DFT results

With MEAM (force field), we obtain for CuNi [Fdd2] a volume of 11.4 Å³ per atom.

Calculations on rhombohedral NbNaO₃ [R3c] with LDA (remark: doubtful: it includes the strain energy of another functional's geometry) yield a formation energy of -2.86 eV per atom. Measurements on NbNaO3 (Pbcm) find a formation enthalpy of -1315.9 kJ/mol (298 K).

Calculations on BaCaRu2O6 [P4/mmm] with PBE yield a formation energy of -1.72 eV per atom.

Calculations on LiZnPO4 [I-4] with PBEsol yield a hole mass (harmonic mean over directions) of 2.721 m_e.